DFT results

When GaTi4Ge3Te4 in P-42m, #111 is calculated with DFT (r2SCAN), the bulk modulus is 70 GPa.

When MgCo4Si2 in P42/mnm, #136 is calculated with DFT (r2SCAN), the largest atomic moment is 1.51 μB, the magnetisation is 0.74 T, the size of the spin polarisation at Fermi level is 49 % and the lead of parallel spins over the best other order is 44 meV per magnetic atom.